Computed values

PBE predicts that a free-standing 2D crystal of Hf1 S4 Ti1 (biaxial strain ε<sub>∥</sub> = +3%) has a conduction band minimum below the vacuum level of 5.66 eV.

PBEsol gives a free-standing 2D crystal of Mo1 Te4 W1 a conduction band minimum below the vacuum level of 3.67 eV.

HSE06@PBE gives a free-standing 2D crystal of Bi2 Sb4 Se6 Te3 a conduction band minimum below the vacuum level of 4.61 eV.

PBEsol predicts that a free-standing 2D crystal of S1 Se5 Sn3 (remark: doubtful) has a conduction band minimum below the vacuum level of 5.30 eV.

r2SCAN predicts that a sheet of GaSbSeTe2 (remark: doubtful) has a conduction band minimum below the vacuum level of 5.00 eV.

PBE predicts that a sheet of Zr2SnPtSe8 (-0.8% uniaxial strain along a shortest lattice vector) has a conduction band minimum below the vacuum level of 5.00 eV.

SCAN predicts that a sheet of MoSe2 has a conduction band minimum below the vacuum level of 3.97 eV.

PBEsol gives a sheet of Bi2S3 (+3.6% biaxial strain in its plane) a conduction band minimum below the vacuum level of 5.78 eV.

rev-vdW-DF2 predicts that a free-standing 2D crystal of Bi1 Sb1 Se3 (remark: doubtful) has a conduction band minimum below the vacuum level of 5.27 eV.

HSE06@PBE gives a free-standing 2D crystal of Al1 Ga1 In4 Se3 Te3 (biaxial strain ε<sub>∥</sub> = +0.75%) (remark: doubtful) a conduction band minimum below the vacuum level of 3.79 eV.

r2SCAN gives a sheet of WS2 a conduction band minimum below the vacuum level of 4.03 eV.

WC gives a sheet of Hf4S3Te3Se2 (+2% biaxial strain in its plane) a conduction band minimum below the vacuum level of 5.07 eV.

PBEsol gives a free-standing 2D crystal of Pt3 S2 Se4 a conduction band minimum below the vacuum level of 4.42 eV.

r2SCAN+rVV10 predicts that a free-standing 2D crystal of Bi5 Sb1 Te9 has a conduction band minimum below the vacuum level of 4.28 eV.

LDA predicts that a free-standing 2D crystal of O1 Sn1 (uniaxially strained by +3% along a shortest lattice vector) has a conduction band minimum below the vacuum level of 2.75 eV.

PBE0@PBE gives a free-standing 2D crystal of Mg1 O2 Pb1 (biaxial strain ε<sub>∥</sub> = +1.5%) (remark: doubtful) a conduction band minimum below the vacuum level of 1.32 eV.

HSE06@PBE predicts that a free-standing 2D crystal of Sb2 Sn1 Te4 (biaxial strain ε<sub>∥</sub> = +3%) has a conduction band minimum below the vacuum level of 4.51 eV.

LDA predicts that a sheet of MoTe2 has a conduction band minimum below the vacuum level of 3.91 eV.

HSE06 gives a free-standing 2D crystal of Mo2 S1 Se3 (ε = +4% along the shortest lattice translation, zero transverse strain) (remark: doubtful) a conduction band minimum below the vacuum level of 4.06 eV.

BLYP gives a free-standing 2D crystal of Ga1 S1 Se1 Tl1 (remark: doubtful) a conduction band minimum below the vacuum level of 4.70 eV.

HSE06@PBE predicts that a free-standing 2D crystal of Br1 In1 has a conduction band minimum below the vacuum level of 2.41 eV.

LDA gives a free-standing 2D crystal of Br1 Ge2 I1 P2 Sn2 (remark: doubtful) a conduction band minimum below the vacuum level of 4.59 eV.

PBE predicts that a sheet of InCl (on the lattice of InBr) has a conduction band minimum below the vacuum level of 2.59 eV.

r2SCAN predicts that a free-standing 2D crystal of Hf1 S1 Se1 (remark: doubtful) has a conduction band minimum below the vacuum level of 4.93 eV.

HSE06+D3(BJ) gives a sheet of BiTeCl (+1.6% uniaxial strain along a shortest lattice vector, other dimensions held) (remark: doubtful) a conduction band minimum below the vacuum level of 3.98 eV.

r2SCAN+D3(BJ) predicts that a free-standing 2D crystal of Cd1 Se2 Sn1 (uniaxially strained by +3% along a shortest lattice vector) (remark: doubtful) has a conduction band minimum below the vacuum level of 4.17 eV.

HSE06 gives a free-standing 2D crystal of Cl1 In1 O1 a conduction band minimum below the vacuum level of 4.44 eV.

HSE03 gives a free-standing 2D crystal of Hf1 S2 Se2 Sn1 (remark: doubtful: this k-mesh is coarse for a metal) a conduction band minimum below the vacuum level of 6.09 eV.

PBE predicts that a free-standing 2D crystal of Cd1 I2 has a conduction band minimum below the vacuum level of 3.92 eV.

HSEsol predicts that a free-standing 2D crystal of P2 Se3 (+1% in-plane uniaxial strain perpendicular to the shortest lattice vector) has a conduction band minimum below the vacuum level of 3.37 eV.

HSE03 predicts that a sheet of WMoS4 (on the lattice of WMoSe4) has a conduction band minimum below the vacuum level of 4.57 eV.

rev-vdW-DF2 gives a sheet of HfSe2 a conduction band minimum below the vacuum level of 5.03 eV.